DFT results

- ScZrPSe (R3m): HSE06 (remark: doubtful: it includes the strain energy of another functional's geometry) E_form -1.64 eV atom⁻¹
- VNi2Al intermetallic (P4/mmm), (110) face, thickness t = 7.5 Å: HSE06 (remark: doubtful: the cells may be in different spin or electronic states, so their differences needn't come from the stated change) D(E) averaged from about 0.2 eV below to about 0.2 eV above EF 0.444 states/eV per atom
- V4CuNi3 intermetallic (Fmm2): r²SCAN D(E) averaged from about 0.4 eV below to about 0.4 eV above EF 1.064 states/eV per atom
- LuAuAl (P31m), Zn substituting for Al, 1 in 9: r²SCAN substitution energy 0.47 eV
- magnesium gallium aluminum nitride (Mg3GaAlN4) (Cc): r2SCAN0 calculated maximum gap around the Fermi energy 4.407 eV, calculated electronic gap between occupied and empty levels 4.407 eV
- In4NP3 (R3m), Pb substituting for In (site 6 of 8), 12.5% Pb: HSE06 calculated electronic gap between occupied and empty levels 0.000 eV
- Cu5Al (P-62m): rVV10 (remark: doubtful: it includes the strain energy of another functional's geometry) E_form -0.11 eV atom⁻¹
- FeCoPt (I4mm), (110) surface, 5.7 Å film: HSEsol (remark: doubtful: it includes the strain energy of another functional's geometry) surface energy per unit area 2.44 J/m2
- PdPt2Sb2 (R-3m): SG4 calculated electronic band gap 0.00 eV
- Rh3Cu intermetallic (C2/m), neutral vacant copper site, 32-atom host supercell, Cu-rich regime: optPBE-vdW (remark: doubtful: it includes the strain energy of another functional's geometry) formation energy 1.23 eV
- Sr2MgAu intermetallic (P4/mmm): r²SCAN (remark: doubtful) mean Fermi velocity ⟨vF⟩ 4.263 10⁵ m/s
- La4Zn8In3Ga intermetallic (Fmm2): SevenNet-0 (machine-learned potential) polycrystalline shear modulus in the Voigt-Reuss-Hill approximation 8.69 GPa, E_Hill 24.74 GPa, ω_max(Γ) of the simulation cell 188.1 cm^-1, energy of mixing ΔE_mix (reference states: LaZn2In and LaZn2Ga, both in space group Pmma) 4.253 meV per atom, νH 0.423, longitudinal wave speed cL in a polycrystal 3.054 km s⁻¹